Simulation summary

## NiAl(110) on ZrO2(−111) (baddeleyite structure)
r²SCAN+rVV10 results
metal–substrate distance: 1.60 Å

## Ga(010) on AlN(10−10)
r²SCAN+rVV10 results
metal–substrate distance: 2.00 Å

## Au(111) on SrMoO4(112)
r²SCAN+rVV10 results
metal–substrate distance: 1.93 Å

## Pt3Sn(111) on WO3(001)
r²SCAN+rVV10 results
metal–substrate distance: 2.06 Å

## Pt(111) on Ca-ended CaSnO3(010) (orthorhombic perovskite structure)
r²SCAN+rVV10 results
metal–substrate distance: 2.39 Å

## Cu(001) on MgF2(110)
r²SCAN+rVV10 results
metal–substrate distance: 2.03 Å

## NiAl(110) on Sc2O3(110)
r²SCAN+rVV10 results
metal–substrate distance: 2.12 Å

## CoAl(110) on MgO(001) (rock salt structure)
r²SCAN+rVV10 results
metal–substrate distance: 2.62 Å

## Ag(001) on MgWO4(−111) (wolframite structure)
r²SCAN+rVV10 results
metal–substrate distance: 1.75 Å

## Pt(001) on Ni2Si(210)
r²SCAN+rVV10 results
metal–substrate distance: 1.24 Å

## Sc(0001) on RuO2(110) (rutile structure)
r²SCAN+rVV10 results
metal–substrate distance: 0.42 Å

## Rh(111) on Ti-ended Ti5Si3(0001)
r²SCAN+rVV10 results
metal–substrate distance: 1.05 Å

## Cu(111) on ScPO4(100)
r²SCAN+rVV10 results
metal–substrate distance: 2.08 Å

## Pt(001) on NaTaO3(120)
r²SCAN+rVV10 results
metal–substrate distance: 1.92 Å

## Rh(001) on LiF(110) (rock salt structure)
r²SCAN+rVV10 results
metal–substrate distance: 2.36 Å

## Ba(110) on TiSi(210) (FeB structure)
r²SCAN+rVV10 results
metal–substrate distance: 2.30 Å

## Na(110) on BaO-ended BaTiO3(001)
r²SCAN+rVV10 results
metal–substrate distance: 2.84 Å

## Ni(111) on YF3(010)
r²SCAN+rVV10 results
metal–substrate distance: 2.22 Å

## Pd(111) on SnO2(100)
r²SCAN+rVV10 results
metal–substrate distance: 1.69 Å

## Cu(001) on NaTaO3(010)
r²SCAN+rVV10 results
metal–substrate distance: 2.17 Å

## Na(110) on BeAl2O4(100)
r²SCAN+rVV10 results
metal–substrate distance: 1.43 Å

## Rh(001) on Hf-ended SrHfO3(101)
r²SCAN+rVV10 results
metal–substrate distance: 2.03 Å

## Ru(0001) on AlN(10−10)
r²SCAN+rVV10 results
metal–substrate distance: 2.10 Å

## NiAl(110) on CdF2(111)
r²SCAN+rVV10 results
metal–substrate distance: 1.73 Å

## Ag(111) on Sc2O3(110) (bixbyite structure)
r²SCAN+rVV10 results
metal–substrate distance: 2.28 Å

## Cr(110) on TiO2(101) (anatase structure)
r²SCAN+rVV10 results
metal–substrate distance: 1.51 Å

## Ag(001) on Mg2SiO4(100)
r²SCAN+rVV10 results
metal–substrate distance: 2.12 Å

## Ru(0001) on Hf-ended SrHfO3(010)
r²SCAN+rVV10 results
metal–substrate distance: 2.09 Å

## Li(110) on MgSiN2(100)
r²SCAN+rVV10 results
metal–substrate distance: 1.56 Å

## K(110) on CeO2(111)
r²SCAN+rVV10 results
metal–substrate distance: 1.64 Å

## Zn(0001) on TiO2-ended BaTiO3(001)
r²SCAN+rVV10 results
metal–substrate distance: 2.41 Å

## Sb(0001) on polar orthorhombic hafnia-structured ZrO2(110)
r²SCAN+rVV10 results
metal–substrate distance: 2.63 Å